Computed values

According to DD-RSH-CAM, substitutional iron on the zirconium site in Hf1 O4 Zr1 (space group P-1, triclinic) (an ordered alloy) (remark: this charge state isn't settled) has a Fe–O nearest-neighbour bond length for charge -1 of 1.96 Å, a Fe off-site displacement, q = -1 of 0.12 Å, a Fe–O nearest-neighbour bond length for charge -2 of 2.09 Å, a Fe off-site displacement, q = -2 of 0.07 Å, a Fe–O nearest-neighbour bond length for charge -3 of 2.05 Å and a Fe off-site displacement, q = -3 of 0.08 Å. At the G0W0@ωB97X-D3(BJ)//ωB97X-D3(BJ) level, gaseous La(tBu)Cl2 (name: (tert-butyl)dichlorolanthanum) (remark: not checked against measurements) shows an EB of occupied level 7 (numbered from the HOMO, degenerate levels grouped) of 13.6 eV, an EB of occupied level 8 (numbered from the HOMO, degenerate levels grouped) of 14.0 eV, an EB of occupied level 9 (numbered from the HOMO, degenerate levels grouped) of 14.4 eV, an EB of occupied level 10 (numbered from the HOMO, degenerate levels grouped) of 15.6 eV, an EB of occupied level 11 (numbered from the HOMO, degenerate levels grouped) of 18.2 eV and an EB of occupied level 12 (numbered from the HOMO, degenerate levels grouped) of 22.7 eV. According to HSE06 on r2SCAN geometries, an O atom (bonded to 1 In, 1 Ga and 1 Zn; 3.94 Å from the defect) at an O vacancy (charge +2; the missing O was bonded to 4 Zn; nearest metals Zn at 2.3 Å, Zn at 2.4 Å, Zn at 2.4 Å, Zn at 3.3 Å and Zn at 3.4 Å) in amorphous InGaZnO4 (remark: such values missed their lab check; a learned potential made the glass) has an electric quadrupole coupling constant C_Q of the O-17 nucleus of 4.94 MHz. According to r2SCAN with a full core hole, an O atom (of a hydroxyl; neighbours In at 2.18 Å (which has 5 O), In at 2.20 Å (6 O), Zn at 2.38 Å (5 O); H at 0.998 Å; 1.0 Å from the defect) at interstitial H (charge +1; as a hydroxyl; nearest metals Zn at 2.4 Å, Ga at 2.4 Å, In at 2.4 Å, In at 2.5 Å and Zn at 2.6 Å) in amorphous In-Ga-Zn-O (In:Ga:Zn = 5:1:3) (1 eV broadening, energy scale calibrated to ZnO's measured peak) (remark: such values missed their lab check; a learned potential made the glass) has a rising-edge energy at 0.25 Mb in the O K-edge absorption spectrum of 533.14 eV, an intensity-weighted mean energy of the O K-edge absorption (528–548 eV) of 539.15 eV and an O K-edge NEXAFS peak energy (sole peak) of 538.6 eV. According to PBE0-D3(BJ)/SMD//B3LYP-D4, the wet-etch reaction in which aqueous OH⁻ breaks the Si-Si bond of silicon modeled as a SiH2(SiH3)-SiH3 cluster (4 further explicit waters, etchant at 1 mol/L, associative path) (remark: this method missed its lab check) has a Gibbs free energy of association of the separated reactants into the reactant complex at 25 °C of 27.7 kJ mol⁻¹, a Gibbs energy of activation Δ‡G for TS1 measured from the isolated reactants (formation of the Si-O bond, 25 °C) of 49.9 kJ mol⁻¹, a Gibbs energy change from the separated reactants to the first intermediate (adduct) at 25 °C of 37.4 kJ mol⁻¹, a free energy of the Si–Si cleavage transition state TS2 at 25 °C relative to the reactants at infinite separation of 62.0 kJ mol⁻¹, a Gibbs free energy of the second intermediate (bond cleaved, new group on the central atom) relative to the separated reactants at 25 °C of 42.2 kJ mol⁻¹ and a relative Gibbs energy of the third transition state (hydrogen transfer, 25 °C, separated reactants = 0) of 43.4 kJ mol⁻¹. According to HSE06-D3(BJ)//r2SCAN+rVV10, the ligand transfer O* + POCl3 → O-POCl2* + Cl*, which hands Cl to a top Mg atom (originally bonded to 5 O) on unpassivated MgO(100) surface (1.41 nm² cell) (remark: not checked against measurements) has an E(product) − E(separated reactants) of -2.10 eV. According to PBEsol ΔSCF on r2SCAN+rVV10 geometries, a Hf atom (bonded to 4 N, and to As of the surface) of intact adsorbed Hf(NMe2)4 on bare GaAs(110) (coverage 0.74 per nm²) (remark: its lab check passed, but had no case like this; its calibration, in a metal, may not carry over; less sure for a transition metal in a compound) has a binding energy Eb of the hafnium 4f7/2 level with respect to the vacuum level of the surface without adsorbates (calibrated to one measured line) of 20.59 eV. According to rev-vdW-DF2, the band of the rock of CH3 bonded to C (mixed with the bend of OH bonded to two Al; 5 modes per cell) at the reacting site after the step Ru(dmbd)(CO)3 → Ru(dmbd)(CO)2* + CO (dmbd = 2,3-dimethylbutadiene) on OH-terminated α-Al2O3(0001) with 15.3 bridging OH nm⁻² (1.4 nm² cell) (remark: not checked against measurements; the product may have lower forms) has an infrared intensity I⊥ (per cell, field perpendicular to the surface plane) of 26 km/mol. At the PBE0-D3(BJ)/SMD//B3LYP-D4 level, HF-mediated Si–N bond cleavage in the Si(NH2)3-NH2 cluster model of SiN_x in water (no further explicit waters, etchant at 1 mol/L, associative path) (remark: this method missed its lab check) shows a Gibbs free energy of association of the separated reactants into the reactant complex at 25 °C of -29.0 kJ mol⁻¹, a ΔG at 25 °C from the separated reactants to the first transition state (Si–F bond formation with hydrogen transfer) of 14.5 kJ mol⁻¹, a Gibbs energy of the addition intermediate at 25 °C measured from the isolated reactants of -62.9 kJ mol⁻¹, a ΔG_TS2 relative to the free reactants (Si-N breaking, T = 25 °C) of -49.3 kJ mol⁻¹ and a Gibbs free energy change from the separated reactants to the product complex at 25 °C of -75.9 kJ mol⁻¹. According to DD-RSH-CAM, P on In's site in InAl3As4 (space group P-43m) (an ordered alloy) has a 0–0 transition energy for hole capture starting from charge state 0 of 1.29 eV, a relaxation energy for hole capture in charge state 0 of 0.17 eV, a mean phonon energy ħω for hole capture at q = 0 of 33 meV, a lower bound to the Huang-Rhys S factor for hole capture at a centre in charge state 0 of 5.1, a ΔEb (classical, nonradiative hole capture, q = 0) of 1.89 eV and a PL peak position for radiative hole capture by the 0 charge state of 1.13 eV. At the HISS level, substitutional tin on the hafnium site in Hf1 O4 Si1 (space group I41/amd, tetragonal) (net spin 1 μB at charge +1 and 0 μB at charge 0) (remark: from an extrapolated curve; such barriers missed their lab check, and real ones can be far lower) shows an activation barrier for capture of a hole at charge 0, Marcus model of 0.17 eV. According to TASK on r2SCAN+rVV10 geometries, a shorted capacitor of polar (Pca21) Hf0.5Zr0.5O2 (001) between W(110) electrodes (8 cation planes thick, ordered alloy, bcc W strained to fit the film, abrupt single-domain model, polarization counted from cubic fluorite, with Pt in place of the metal of the electrode's first plane at its top interface) (remark: not checked against measurements; an electrode reconstructed) has a ΔΦBn (mean of top and bottom interfaces, up minus down polarization) of 0.32 eV. At the harmonic transition-state theory on r2SCAN+rVV10//rev-vdW-DF2 level, SiH2I2* → SiH2I* + I* on Co/Si-terminated CoSi(100) with 3.4 preadsorbed CO per nm² (1.17 nm² cell) (remark: the same calculation in rev-vdW-DF2 missed its lab check on clean surfaces' barriers; an adsorbed state may be short-lived; the slab's lower magnetic state isn't used) shows a lg(k_fwd/s⁻¹) at 200 °C of 7.4, a lg(k_fwd/s⁻¹) at 300 °C of 8.3 and a lg(k_fwd/s⁻¹) at 400 °C of 9.0. At the HSE06 on r2SCAN geometries level, a hydroxyl's H at interstitial H (charge +1) in amorphous In-Ga-Zn-O (In:Ga:Zn = 2:1:1) (remark: such values missed their lab check, which had only other elements; a learned potential made the glass; some sites aren't minima in HSE06; some sites include a lasting rearrangement of the glass) shows a site-averaged ²H NMR quadrupolar coupling magnitude C_Q (33 sites) of 0.234 MHz, a lowest absolute value of C_Q(²H) across 33 sites of 0.142 MHz, an upper end of the range of ²H C_Q magnitudes at 33 sites of 0.301 MHz, a 1σ variation over 33 sites in the unsigned ²H NMR quadrupolar coupling C_Q of 0.048 MHz, a mean magnitude of the ²H quadrupolar coupling constant C_Q over the 7 sites whose O is bonded to 2 In and 1 Zn of 0.235 MHz and a mean absolute value of C_Q(H-2) over the 8 sites where its O neighbour is bonded to 3 In of 0.258 MHz. At the B3LYP-D4/C-PCM level, the TS3 structure on the aqueous-phase pathway for Si–Ge scission of SiH3-GeH3 (a molecular model of SiGe) by the NH2O⁻ anion (3 further explicit waters, etchant at 1 mol/L, associative path; at this point: H transfer) shows an interatomic distance r(Si-Ge) for the bond to the departing group of 4.293 Å and an absolute value of the imaginary frequency of 1266 1/cm. At the r2SCAN+rVV10 level, calcium- and tin-codoped wurtzite GaN, with 4.17% and 4.17% of cation sites occupied, respectively (stress-free, one quasi-random Ga44Ca2Sn2N48 cell, lowest unconstrained path found for polarization reversal in 48 formula units) shows a transition-state volume per cation of 23.90 Å3, a c/a ratio at the saddle point of 1.639 and a calculated Eg (at the transition state) of 1.8 eV.